DFT results

a Si vacancy near the interface of SiO2 on 4H-SiC(1-100), 0.2 Å into the 4H-SiC from interface 2, at a site bonded to 3 C + 1 O; HISS (remark: one site in one model; the defect moves or rebonds away from this site; the same calculation in HSE06 missed its lab check); (+2/+1) charge transition level above the VBM of 4H-SiC 1.34 eV; (+1/0) charge transition level above the VBM of 4H-SiC 2.19 eV; (0/-2) charge transition level above the VBM of 4H-SiC 2.40 eV